DFT results

Within r²SCAN with semicore states, an In atom (bonded to 6 O at 2.06 to 2.43 Å) in a-InGaZnO<sub>4</sub> (low density, 5.53 g/cc) (quenched structure 3, no defects) (remark: such values missed their lab check, which had only other elements; a learned potential made the glass) is found to have a quadrupole coupling C_Q of ¹¹⁵In of -210 MHz.